| Crystal | Space group | Method | Valence-band effective DOS at room temperature [cm⁻³] | Energy offset ΔE to the next same-spin valence band [eV] | Energy distance to the opposite-spin VBM [eV] |
|---|---|---|---|---|---|
| Co2Sr2O5 | P1, #1 | r2SCAN+U | 1.2e+20 | 0.17 | 0.14 |
| MoScCa2O6 | P2_1/c, #14 | r2SCAN+U | 7e+19 | 0.15 | 1.98 |
| RuCoBaO5 | P-1, #2 | r2SCAN+U | 2.9e+19 | 0.37 | 0.73 |
| Rb2KSnF8 | P2/m | r2SCAN | 1.4e+21 | 0.00 | 0.02 |
| Tl2HgVCl6 | I4/m | r2SCAN+U+rVV10 | 3.7e+20 | 0.00 | 1.72 |
| MnCoLi3O6 | C2, #5 | r2SCAN+U | 9e+19 | 0.31 | 0.49 |
| PuFeCaO6 | P-31c, #163 | r2SCAN+U | 7.8e+20 | 0.00 | 0.29 |
| N2H7VO5P | P2_1, #4 | r2SCAN+U+rVV10 | 1.3e+21 | 0.00 | 1.69 |